r2SCAN gives Sr<sub>4</sub>Au<sub>2</sub>Zn (space group R-3m) an interband ε2 (0.5 eV) of 43, an interband ε2 (0.75 eV) of 38, an interband ε2 (1 eV) of 21, an interband ε2 (1.25 eV) of 17, an interband ε2 (1.5 eV) of 11 and an interband ε2 (2 eV) of 5.9.
r2SCAN gives Mn<sub>2</sub>NbAl (space group P4/mmm) an interband ε2 (0.5 eV) of 35, an interband ε2 (0.75 eV) of 37, an interband ε2 (1 eV) of 31, an interband ε2 (1.25 eV) of 25, an interband ε2 (1.5 eV) of 22 and an interband ε2 (2 eV) of 18.
r2SCAN predicts that BaNiZn<sub>2</sub> (space group Cmcm) has an interband ε2 (0.5 eV) of 63, an interband ε2 (0.75 eV) of 39, an interband ε2 (1 eV) of 32, an interband ε2 (1.25 eV) of 23, an interband ε2 (1.5 eV) of 17 and an interband ε2 (2 eV) of 12.
r2SCAN gives ZrCu<sub>6</sub>In<sub>6</sub> (space group Immm) an interband ε2 (3 eV) of 22 and an interband ε2 (5 eV) of 6.8.
r2SCAN predicts that Ca2Mg3Cu2Ga (space group Cm) has an interband ε2 (0.5 eV) of 90, an interband ε2 (0.75 eV) of 66, an interband ε2 (1 eV) of 49, an interband ε2 (1.25 eV) of 33, an interband ε2 (1.5 eV) of 26 and an interband ε2 (2 eV) of 14.
r2SCAN gives Ag<sub>4</sub>GaSn (space group Imma) an interband ε2 (0.5 eV) of 119, an interband ε2 (0.75 eV) of 62, an interband ε2 (1 eV) of 46, an interband ε2 (1.25 eV) of 31, an interband ε2 (1.5 eV) of 21 and an interband ε2 (2 eV) of 19.
r2SCAN predicts that YZr<sub>5</sub>Zn<sub>6</sub> (space group Immm) has an interband ε2 (0.5 eV) of 30, an interband ε2 (0.75 eV) of 35, an interband ε2 (1 eV) of 29, an interband ε2 (1.25 eV) of 25, an interband ε2 (1.5 eV) of 26 and an interband ε2 (2 eV) of 26.
r2SCAN gives Ti<sub>7</sub>Ga<sub>2</sub> (space group P-3m1) an interband ε2 (0.5 eV) of 65, an interband ε2 (0.75 eV) of 49, an interband ε2 (1 eV) of 35, an interband ε2 (1.25 eV) of 28, an interband ε2 (1.5 eV) of 25 and an interband ε2 (2 eV) of 23.
r2SCAN predicts that Mo<sub>3</sub>NiRh<sub>4</sub> (space group I4/mmm) has an interband ε2 (0.5 eV) of 110, an interband ε2 (0.75 eV) of 81, an interband ε2 (1 eV) of 74, an interband ε2 (1.25 eV) of 59, an interband ε2 (1.5 eV) of 56 and an interband ε2 (2 eV) of 43.
r2SCAN predicts that HfZr<sub>8</sub> (space group I4/mmm) has an interband ε2 (3 eV) of 16 and an interband ε2 (5 eV) of 7.1.
r2SCAN predicts that BaMg2Sn2 (space group P4/nmm) has an interband ε2 (3 eV) of 18 and an interband ε2 (5 eV) of 4.6.
r2SCAN predicts that rock-salt tin arsenide (space group Fm-3m) has an interband ε2 (3 eV) of 14 and an interband ε2 (5 eV) of 2.0.
r2SCAN predicts that ordered Ta<sub>1.5</sub>Nb<sub>0.5</sub>Co (space group Fmm2) has an interband ε2 (0.5 eV) of 98, an interband ε2 (0.75 eV) of 65, an interband ε2 (1 eV) of 50, an interband ε2 (1.25 eV) of 44, an interband ε2 (1.5 eV) of 43 and an interband ε2 (2 eV) of 28.
r2SCAN predicts that V<sub>4</sub>C<sub>3</sub>As (space group P6<sub>3</sub>/mmc) has an interband ε2 (0.5 eV) of 67, an interband ε2 (0.75 eV) of 61, an interband ε2 (1 eV) of 64, an interband ε2 (1.25 eV) of 54, an interband ε2 (1.5 eV) of 33 and an interband ε2 (2 eV) of 21.
r2SCAN predicts that La<sub>2</sub>RhIrSn<sub>4</sub> (space group Amm2) has an interband ε2 (0.5 eV) of 39, an interband ε2 (0.75 eV) of 27, an interband ε2 (1 eV) of 19, an interband ε2 (1.25 eV) of 17, an interband ε2 (1.5 eV) of 14 and an interband ε2 (2 eV) of 15.
r2SCAN gives LuNi4As2 (space group P42/mnm) an interband ε2 (0.5 eV) of 103, an interband ε2 (0.75 eV) of 59, an interband ε2 (1 eV) of 28, an interband ε2 (1.25 eV) of 25, an interband ε2 (1.5 eV) of 19 and an interband ε2 (2 eV) of 14.
r2SCAN gives Y<sub>2</sub>NiPd (space group P2<sub>1</sub>/m) an interband ε2 (0.5 eV) of 29, an interband ε2 (0.75 eV) of 34, an interband ε2 (1 eV) of 25, an interband ε2 (1.25 eV) of 28, an interband ε2 (1.5 eV) of 24 and an interband ε2 (2 eV) of 17.
r2SCAN predicts that Ba<sub>2</sub>ZnIn<sub>2</sub> (space group C2/m) has an interband ε2 (3 eV) of 11 and an interband ε2 (5 eV) of 3.8.
r2SCAN predicts that Y<sub>6</sub>As<sub>3</sub>P<sub>2</sub>Se (space group C2/m) has an interband ε2 (3 eV) of 8.7 and an interband ε2 (5 eV) of 8.9.
r2SCAN predicts that Mn<sub>2</sub>NiIr (space group I-4m2) has an interband ε2 (3 eV) of 22 and an interband ε2 (5 eV) of 7.2.
r2SCAN predicts that La<sub>2</sub>Ni<sub>5</sub>Si<sub>4</sub> (space group Fmmm) has an interband ε2 (0.5 eV) of 59, an interband ε2 (0.75 eV) of 28, an interband ε2 (1 eV) of 22, an interband ε2 (1.25 eV) of 14, an interband ε2 (1.5 eV) of 12 and an interband ε2 (2 eV) of 12.
r2SCAN gives LaAg2Al4Si (space group P4/nmm) an interband ε2 (3 eV) of 22 and an interband ε2 (5 eV) of 6.0.
r2SCAN predicts that BaPt<sub>2</sub>Zn<sub>3</sub> (space group C2/m) has an interband ε2 (0.5 eV) of 67, an interband ε2 (0.75 eV) of 54, an interband ε2 (1 eV) of 42, an interband ε2 (1.25 eV) of 35, an interband ε2 (1.5 eV) of 22 and an interband ε2 (2 eV) of 13.
r2SCAN predicts that Ag<sub>7</sub>Ge (space group Fm-3m) has an interband ε2 (0.5 eV) of 72, an interband ε2 (0.75 eV) of 79, an interband ε2 (1 eV) of 50, an interband ε2 (1.25 eV) of 29, an interband ε2 (1.5 eV) of 20 and an interband ε2 (2 eV) of 8.5.
r2SCAN predicts that AgZnAl<sub>6</sub> (space group Amm2) has an interband ε2 (0.5 eV) of 152, an interband ε2 (0.75 eV) of 55, an interband ε2 (1 eV) of 28, an interband ε2 (1.25 eV) of 23, an interband ε2 (1.5 eV) of 25 and an interband ε2 (2 eV) of 25.
r2SCAN gives Sr3Au3Ga8 (space group C2/m) an interband ε2 (3 eV) of 12 and an interband ε2 (5 eV) of 5.4.
r2SCAN predicts that Y<sub>2</sub>NiGa<sub>3</sub> (space group Pmm2) has an interband ε2 (3 eV) of 10 and an interband ε2 (5 eV) of 11.
r2SCAN predicts that NbNiRhZn (space group I-4m2) has an interband ε2 (3 eV) of 23 and an interband ε2 (5 eV) of 8.4.
r2SCAN predicts that CaRhCu (space group Imma) has an interband ε2 (3 eV) of 9.8 and an interband ε2 (5 eV) of 5.1.
r2SCAN predicts that plutonium disulfide (space group P4/nmm) has an interband ε2 (3 eV) of 5.3 and an interband ε2 (5 eV) of 5.9.
r2SCAN predicts that SrAg<sub>2</sub>As<sub>2</sub> (space group I4/mmm) has an interband ε2 (3 eV) of 9.2 and an interband ε2 (5 eV) of 9.5.
r2SCAN+rVV10 predicts that La<sub>4</sub>GeSbTe<sub>2</sub> (space group P2/m) has an interband ε2 (3 eV) of 8.3 and an interband ε2 (5 eV) of 9.4.